FrCrSe2(11-20) [R3m], d_slab = 5.8 Å
functional: PBEsol
surface energy per unit area: 0.38 J m⁻²

Ba2CuSi3 [Fmmm]
functional: SevenNet-0 (machine-learned potential)
bulk modulus B0: 48 GPa